PET-MAD, by classical dynamics gives KAg3S2 (R-3m) (element: Ag, temperature: 600, vacancies: 0) (remark: an upper limit) a log10 of Ag's tracer diffusion coefficient (or its upper limit) at 600 K in the perfect crystal, in dynamics under a universal potential of -7.83 cm²/s and a log10 of Ag's ionic conductivity (or its upper limit) at 600 K in the perfect crystal, in dynamics under a universal potential of -3.04 S/cm.